Simulation summary

| crystal | symmetry | method | magnetic moment [Bohr magnetons per atom] |
|---|---|---|---|
| BiAsO3 | Pna21 | r²SCAN+D4 | 0.0 |
| Tl2PbScIn3S8 | C2/m | r²SCAN | 0.0 |
| Li<sub>3</sub>CaB<sub>6</sub>C<sub>6</sub> | P-31m | r²SCAN | 0.0 |
| LaGd4Y3O8Te2F4 | P4mm | HSE06 | 0.0 |